Calculated properties

Formula; Symmetry; Case; Theory; E_vac − EF [eV]
BaAuSi; P-6m2; (0001) surface; DFT (PBE); 1.5